DFT results

| Formula | Symmetry | Case | Theory | Remark | Result |
|---|---|---|---|---|---|
| the reaction SiClF* → SiCl* + F* on Si-terminated NbSi2(10-12) | - | - | harmonic transition-state theory on RPBE//rev-vdW-DF2 | the surface itself rearranges | log10 k$_f$(200 °C) in s⁻¹ 5.8; log10 k$_f$(300 °C) in s⁻¹ 6.9; log10 k$_f$(400 °C) in s⁻¹ 7.7; log₁₀(k_−1/s⁻¹), reverse step, per site with θ = 1 for each reacting adsorbate, T = 300 °C 5.4 |
| a single Ir adatom at an A step (with a square microfacet) of Rh(111) | - | - | transition-state theory on PBEsol | the same calculation in r2SCAN+rVV10 missed its lab check on barriers; the adatom is metastable, as it's lower once it enters or rearranges the surface; the prefactor is assumed, and may be tenfold off | exchange-mediated step-descent rate per path, 25 °C 8.1e+08 s⁻¹; exchange-mediated step-descent rate per path, 100 °C 4e+09 s⁻¹; exchange-mediated step-descent rate per path, 250 °C 2.5e+10 s⁻¹; exchange-mediated step-descent rate per path, 400 °C 6.8e+10 s⁻¹ |
| the reaction BHOC(CH3)(CHC(CH3)(O))* → acac* + BH* on Ru(10-15) | - | acac: acetylacetonate | harmonic transition-state theory on r2SCAN+rVV10//rev-vdW-DF2 | the same calculation in rev-vdW-DF2 missed its lab check on barriers | log10 k$_f$(200 °C) in s⁻¹ 7.6; log10 k$_f$(300 °C) in s⁻¹ 8.6; log10 k$_f$(400 °C) in s⁻¹ 9.3; log₁₀(k_−1/s⁻¹), reverse step, per site with θ = 1 for each reacting adsorbate, T = 300 °C 5.6 |
| the gas-phase reaction Al(C2H5)2F → AlH(C2H5)F + C2H4 | - | - | optB88-vdW//PBE0-D3(BJ) | the same calculation in ωB97M-V missed its lab check on main-group barriers | activation enthalpy of an individual reaction step at 298 K 120.0 kJ/mol |
| electron-impact dissociative attachment of CClI$_2$ gas forming CI$_2$ and Cl⁻ | - | - | ωB97M-V//ωB97X-D3(BJ) | not checked against measurements | thermochemical threshold E$_{th}$(0 K) -0.41 eV |
| Si$_2$H$_6$(ads) → SiH$_3$SiH$_2$(ads) + H(ads) on hexagonal MoSi$_2$(10-11) (Si termination) | - | - | harmonic transition-state theory on RPBE//rev-vdW-DF2 | a bond is so stretched that an adsorbate may be little more than its pieces; the saddle is mainly another motion than the bond's breaking | log₁₀(k_−1/s⁻¹), reverse step, per site with θ = 1 for each reacting adsorbate, T = 300 °C 5.1 |
| gas-phase reaction TeHF → TeH + F | - | - | a collision-limit estimate on r2SCAN-D4//PBE0-D3(BJ) | not checked against measurements; spin-orbit coupling is treated only roughly | log₁₀ of the upper-bound high-pressure-limit rate coefficient in s⁻¹ at 200 °C -20.8; log₁₀ of the upper-bound high-pressure-limit rate coefficient in s⁻¹ at 300 °C -14.4; log₁₀ of the upper-bound high-pressure-limit rate coefficient in s⁻¹ at 400 °C -10.0 |
| uncovered TiN(100) compared with amorphous SiO$_2$ having an OH density of 4.1 nm⁻² | - | initial uptake of RuO4 after the inhibitor trimethoxy(propyl)silane (100 Pa; a layer with a one-molecule gap in each cell wherever it stays), partial pressure of the precursor: 10 Pa | transition-state theory on optB88-vdW//r2SCAN+rVV10 (no better than guessing on published processes) | r2SCAN+rVV10 missed its lab check on sticking probabilities; first steps on ideal surfaces, not a film's selectivity; one patch of a glass that a learned potential made; the limits are for a further step that takes 1 s or no time; the slab has a lower form; this approach missed its lab check on selectivity; uptake on TiN(100) may be too high | lower bound of log10 of the TiN(100)-to-SiO$_2$ uptake-rate ratio at 150 °C 10.1; upper-bound log10 uptake-rate ratio TiN(100)/SiO$_2$ at 150 °C 22.2 |
| free-standing (011) slab of nonpolar orthorhombic (Pbcn) HfO$_2$ with 12 cation layers | - | indices in the a, b, c = 4.9, 5.7, 5.2 Å setting, adsorbate-free | r2SCAN+rVV10 | not checked against measurements | in-plane surface stress τ in the direction of the 4.90 Å cell vector (positive in tension) -2.58 N/m; surface stress component perpendicular to the 4.90 Å axis (positive in tension) -0.89 N/m; shear surface stress abs(f$_{12}$) (axis 1 along the 4.90 Å lattice vector) 0.01 N/m |
| wurtzite AlN | P6$_3$mc | C$_\text{N}$–H$_\text{i}$ center, charge +1, spin 1/2, about Cs symmetry, nucleus: N with 4 Al at 1.85 to 1.92 Å, 3.09 Å from the atom with the most spin, mean of 2 alike | r2SCAN on HSE06 geometries | in a test radical the isotropic part was over 25% off the all-electron value | ¹⁴N Fermi contact hyperfine constant 4.43 MHz; ¹⁴N dipolar HFCC A$_{dip}$ (A∥ = A$_{iso}$ + 2A_dip) 2.70 MHz |
| wurtzite GaN | - | Rh$_\text{Ga}$, net spin moment: 1 μB for charge +1, 2 μB for charge 0 | HISS | - | total mass-weighted distortion ΔQ (+1/0) 1.31 amu^½ Å; maximum atomic displacement between charge states +1 and 0 0.14 angstrom |
| an isolated pair of neutral K and In atoms | - | lowest electronic state found, classical scattering by the repulsive part of the potential, by centre-of-mass energy | scalar-relativistic CCSD(T) | not checked against measurements | diffusion cross section at 100 eV 4.54 Å²; diffusion cross section at 300 eV 2.64 Å²; diffusion cross section at 1000 eV 1.39 Å²; diffusion cross section at 3000 eV 0.685 Å² |
| Σ83 (735)[11-2] symmetric tilt grain boundary in bcc W | - | - | LAK + Landauer transport | the same calculation in r2SCAN missed its lab check | specific resistance (resistance × area) 1.59 fΩ m²; average electron reflection coefficient 53.6 %; Landauer conductance per unit cross-sectional area 0.3367 ×10¹⁵ S/m² |
| amorphous TiO$_2$ with 4.1 OH/nm² | - | bis(ethylcyclopentadienyl)ruthenium adsorbed on a full inhibitor layer of trimethoxy(propyl)silane (bound by Si(nPr)(OMe)3 + H* → SiC5H13O2* + CH4O; 2.0 per nm²), less one molecule per cell,, 1.46 nm² supercell | transition-state theory on optB88-vdW//r2SCAN+rVV10 | not checked against measurements; one patch of a glass that a learned potential made; with estimated vibrations | activation energy of non-dissociative desorption at 250 °C (Arrhenius) 1.09 eV; lg(k$_{des}$/s⁻¹), molecular desorption, T = 150 °C 5.3; lg(k$_{des}$/s⁻¹), molecular desorption, T = 250 °C 7.8; lg(k$_{des}$/s⁻¹), molecular desorption, T = 350 °C 9.4 |
| amorphous Al2O3 with 7.2 OH per nm² | - | reaction O-[C3H9Si]* + Mo(MeCp)(CO)2(NO) → O-Mo(CO)2(NO)* + [C3H9Si]MeCp (Mo(MeCp)(CO)2(NO) = dicarbonyl(methylcyclopentadienyl)(nitrosyl)molybdenum) at a full inhibitor layer of (dimethylamino)trimethylsilane (bound by SiMe3(NMe2) + H* → SiC3H9* + C2H7N; 2.7 per nm²), 1.11 nm² cell | ωB97M-V//r2SCAN+rVV10 | not checked against measurements; one patch of a glass that a learned potential made; the slab has a lower form | ΔE‡ relative to the separated reactants 2.48 eV; transition-state energy relative to the adsorbed state 3.34 eV; E(adsorbed products) − E(separated reactants) 1.44 eV; reaction energy from the separated reactants to the separated products 2.56 eV |
| CoSi$_2$ | Fm-3m | Ga$_\text{i}$ | LAK + defect scattering theory | not checked against measurements; may not be converged with the cell's size | specific residual resistivity (dilute limit) 4.91 μΩ cm per at.% |